Simulation summary

Calculations on the (001) facet of rocksalt scandium nitride (thickness t = 6.8 Å) with LAK yield a valence band maximum below the vacuum level of 3.8 eV.
Calculations on the (112̄0) facet of trigonal CdHg₂S₃ (space group P3m1, #156) (thickness t = 4.2 Å) with DFT-LDA (remark: doubtful: it includes the strain energy of another functional's geometry) yield an E_surf of 0.4 J/m^2.
Calculations on Ti3VAl2C2 (space group P3m1) with r2SCAN meta-GGA yield an a-axis lattice constant of 3.007 Å and a c-axis lattice parameter of 13.58 Å.
With DFT (PBEsol), we obtain for the (100) facet of orthorhombic ruthenium diboride (thickness t = 8.5 Å) an electronic DOS in a window of about ±0.2 eV centered on the Fermi energy of 0.292 states/eV per atom.
With DFT (PBE), we obtain for a (010) film of Ni4GeSi (about 10 Å thick (on the ordered crystal's own axes), with Ti for the outermost Ge) a WF of 2.8 eV.
Calculations on a (110) film of molybdenum (ca. 9 Å thick, outermost molybdenum exchanged for iron) with DFT (PBE) yield an electronic DOS in a window of about ±0.2 eV centered on the Fermi energy of 1.047 states/eV per atom, a spin polarization around the Fermi energy of -19.60 % and a largest on-site spin moment of 2.559 μB.
With DFT-LDA, we obtain for neutral V_{In} (site 3 of 4) in trigonal Sc₃In₄GaBAl₃N₁₂ (space group P3, #143) (24-atom supercell) a total spin magnetic moment of the cell of 3 μB and a largest on-site spin moment of 0.563 μB.
Calculations on a sheet of trigonal ordered Ga₀.₅Al₀.₅Te (space group P3m1, #156) (2-layer-thick film) with HSE06@PBE yield a valence band maximum below the vacuum level of 5.5 eV.
With r2SCAN meta-GGA, we obtain for orthorhombic ordered Mg₀.₈₇₅Zn₀.₁₂₅S (space group Cmmm, #65) an a-axis lattice constant of 7.334 Å, a cell length b of 10.37 Å and a c-axis lattice parameter of 7.341 Å.
Calculations on tetragonal KNa₃In₂Al₂ (space group P4̄m2, #115) with DFT (PBEsol) yield a volumetric mass density of 3.385 g cm⁻³, an average nearest-neighbor distance of 3.128 Å, an a-axis lattice constant of 5.135 Å, a c-axis lattice parameter of 7.287 Å, an average distance between Na and its 8 nearest neighbours of 3.136 Å and an average distance between K and its 8 nearest neighbours of 3.186 Å.
With PBE+D3(BJ), we obtain for a sheet of rhombohedral ordered InSe₀.₅S₀.₅ (space group R3m, #160) (4-layer-thick film) a computed energy gap of 0.7 eV.
Calculations on the (112̄0) facet of trigonal Al₃AsSb₂ (space group P3m1, #156) (thickness t = 8.5 Å) with DFT (PBEsol) yield a valence band maximum below the vacuum level of 5.0 eV.